compound, space group, functional, highest mode slope [cm-1/GPa], highest mode Gruneisen parameter, least Gruneisen parameter of modes from 50 cm-1, bulk modulus [GPa]
G-phase Sc₆Co₁₆Si₇, -, DFT-r2SCAN, 4.9, 1.80, 0.89, 162
monoclinic Zr₂Ti₂C₃, C2/m, DFT-r2SCAN, 4.1, 1.18, 0.83, 185